DFT results

Calculations on the (010) surface of ZnAlON in Pca21 with r2SCAN yield a valence band maximum below the vacuum level of 5.77 eV.